Computed values

DFT (PBEsol) gives the (110) surface of MgCd (Pmma) (8.2 Å film) a work function Φ of 3.9 eV.

DFT (r2SCAN) predicts that a (001)-oriented surface of α-Si2Sr (9.8 Å slab) (remark: doubtful) has an average nearest-neighbor distance of 2.638 Å and a shortest nearest-neighbor distance of 2.347 Å.